First-principles data

Task: estimate the MN15-L result for a neutral lead monovacancy in rhombohedral Rh3InPbS2 (rhodium indium lead sulfide) in #166 (28-atom cell).
Answer: electronic density of states near the Fermi level (within about 0.4 eV) 0.404 states/eV per atom

Q: What does WC give for silicon on the zinc site in hexagonal Ti2ZnN (titanium zinc nitride) in #194 (25% Si)?
A: The electronic density of states near the Fermi level (within about 0.4 eV) is 0.522 states/eV per atom.

Q: What does SOGGA11 give for copper on the platinum site (next to 8 Co, 2 Nb and 2 Ti) in monoclinic Ti2NbCo6Pt3 intermetallic in #6 (1 in 6)?
A: The electronic density of states near the Fermi level (within about 0.4 eV) is 0.972 states/eV per atom, the near-EF spin polarization is -23.05 %, the net spin magnetisation per cell is 5.183 μB and the maximum local spin moment is 0.712 μB.

Task: estimate the revTPSS result for neutral antisite aluminum on the molybdenum sublattice (site 3 of 3) in trigonal NbMo3Al2C2 (niobium molybdenum aluminum carbide) in #156 (32-atom cell).
Answer: electronic density of states near the Fermi level (within about 0.4 eV) 0.528 states/eV per atom

Q: What does DFT (PBEsol) give for Nb2MoSiGe in Pmc21?
A: The electronic density of states near the Fermi level (within about 0.4 eV) is 0.640 states/eV per atom, the isotropic shear modulus μ (Hill approximation) is 115.7 GPa, the isotropic Young's modulus in the Voigt–Reuss–Hill (VRH) scheme is 293.0 GPa, the highest Γ-point phonon frequency of the simulation cell is 417.4 1/cm, the mixing energy relative to Nb2MoSi2 and Nb2MoGe2 in the P4/mbm structure is 1.057 meV atom⁻¹ and the polycrystalline Poisson's ratio ν (Hill average) is 0.266.

Q: What does r²SCAN+rVV10 give for Nb2AlC MAX phase in #194?
A: The electronic density of states near the Fermi level (within about 0.4 eV) is 0.335 states/eV per atom.

Task: estimate the r2SCAN meta-GGA result for a neutral Ge-on-Ru antisite in WRu3Ge4 in R3 (32-atom cell).
Answer: electronic density of states near the Fermi level (within about 0.4 eV) 0.517 states/eV per atom

Task: estimate the DFT (PBEsol) result for orthorhombic PdAg2 intermetallic in #62.
Answer: electronic density of states near the Fermi level (within about 0.4 eV) 0.361 states/eV per atom

Task: estimate the r2SCAN meta-GGA result for pyrochlore La2Ir2O7.
Answer: electronic density of states near the Fermi level (within about 0.4 eV) 0.400 states/eV per atom

Q: What does r2SCAN meta-GGA give for Ga substituting for In (site 1 of 2) in Au12CuIn3 in P4/mmm (1 in 6)?
A: The electronic density of states near the Fermi level (within about 0.4 eV) is 0.311 states/eV per atom.

Q: What does DFT-LDA give for bismuth on the titanium site (next to 3 C and 1 N) in monoclinic Ti8C3N2 in #12 (1 in 16)?
A: The electronic density of states near the Fermi level (within about 0.4 eV) is 0.544 states/eV per atom.

Q: What does HSE06 hybrid DFT give for trigonal Nb3WSi2C6 in #156?
A: The electronic density of states near the Fermi level (within about 0.4 eV) is 0.316 states/eV per atom.